[SevenNet-0 (machine-learned potential)] RhCo2 [P-3m1, No. 164]: formation energy per atom = 0.05 eV/atom
[DFT (PBEsol)] NbRuAl2 [I-4m2], Cu substituting for Ru, 1 in 8: lattice constant a = 3.909 Å, c lattice constant = 7.829 Å, ⟨d⟩ from the doped site to its 12 NNs = 2.759 Å, ΔV_atom/V_atom = 0.130 %